When Cl6KPuZn (space group P-31c) is calculated with r2SCAN+rVV10, the electron effective mass in the ab plane is 46 m_0.
We ran r2SCAN shifted to the HSE06 gap on La2ZrN2Te2 (space group I4/mmm) and found that its refractive index in the long-wavelength limit is 3.17, its optical dielectric constant is 10.0, its index of refraction n for 589 nm light is 3.74, its Δn(λ → ∞) is 0.067, its Δn at 589 nm is 0.167 and its direct absorption edge (α = 1 μm⁻¹) is 1.48 eV.
We ran r²SCAN on AuCu3Zn6 (space group P21/m) and found that its heat of formation is -0.11 eV per atom.
When C4H3CuI2N2 (space group P21/c) is calculated with r2SCAN+rVV10, the E_hull is 284 meV per atom, the cohesive energy is 4.49 eV per atom, the crystallographic density D_x is 3.53 g/cc and the formation energy with SOC is 0.056 eV per atom.